DFT results

compound & case & method & remark & length of the Cl–Si bond [Å] & vertical distance above the highest heavy atom of the adsorbate-free surface [Å] \\
\hline
hydroxylated m-HfO2(-111) surface with terminal OH, bridging OH and H2O coverages of 2.3, 2.3 and 2.3 nm⁻² & Cl atom (in Cl3Si; bonded to Si) of reacted SiCl4 (split into Cl3Si (on Hf and O) and Cl (with no bond to the surface)), surface coverage 0.76 nm⁻² & r2SCAN+rVV10 & other products may be lower & 2.12 & 2.3 \\